{"formula": "La(SeO3)F", "sg": "P21/c, no. 14", "xc": "r2SCAN", "5d-projected electron count per La site in the occupied bands": 1.0, "band center ε_5d − E_VBM of occupied La states [eV]": -3.56, "4f-projected electron count per La site in the occupied bands": 0.2, "band center ε_4f − E_VBM of occupied La states [eV]": -2.63, "4p-projected electron count per Se site in the occupied bands": 2.1, "band center ε_4p − E_VBM of occupied Se states [eV]": -4.74}
{"formula": "Ba2InBiAs", "sg": "P21/m", "xc": "r2SCAN+rVV10", "5p-projected electron count per Ba site in the occupied bands": 6.0, "DOS-weighted average of E − EF over occupied Ba 5p states [eV]": -14.00, "5s-projected electron count per In site in the occupied bands": 1.3, "DOS-weighted average of E − EF over occupied In 5s states [eV]": -5.89, "5p-projected electron count per In site in the occupied bands": 2.2, "6s-projected electron count per Bi site in the occupied bands": 1.7}
{"formula": "CsHg2Cl4", "sg": "P-1, no. 2", "xc": "r2SCAN+rVV10", "5p-projected electron count per Cs site in the occupied bands": 6.0, "band center ε_5p − E_VBM of occupied Cs states [eV]": -6.97, "5d-projected electron count per Hg site in the occupied bands": 9.9, "band center ε_5d − E_VBM of occupied Hg states [eV]": -5.74, "3p-projected electron count per Cl site in the occupied bands": 5.6, "band center ε_3p − E_VBM of occupied Cl states [eV]": -2.12}
{"formula": "Li6CoO4", "sg": "P42/nmc", "xc": "r2SCAN+U", "3d-projected electron count per Co site in the occupied bands": 7.2, "band center ε_3d − E_VBM of occupied Co states [eV]": -2.75, "2p-projected electron count per O site in the occupied bands": 5.4, "band center ε_2p − E_VBM of occupied O states [eV]": -2.67}